With r2SCAN, we obtain for a neutral vacant O site (site 4 of 4) in ordered Mg0.125Cd0.125Zn0.75O (P3m1, #156) (32-atom cell, from the pure elements) a formation energy of 3.65 eV.
Calculations on a substitutional Pb impurity at the Sn site (site 2 of 3) in Ca2RhIr3Sn4 (C222, #21) (1 in 12) with r2SCAN+SOC yield a density of states within about 0.4 eV of the Fermi level of 0.472 states/eV per atom.